| Formula | Case | Method | Phonon thermal conductivity along the a axis [W/(m·K)] | Lattice contribution to the b-axis thermal conductivity [W/(m·K)] | Lattice thermal conductivity along [001] [W/(m·K)] |
|---|---|---|---|---|---|
| zircon-type terbium vanadate | calculated at 300 K | DFT (r2SCAN) | 7.9 | 7.9 | 10 |